According to r²SCAN+rVV10, GdK₃I₆ in C2 has an occupied I 5p band center relative to the valence band maximum of -0.89 eV.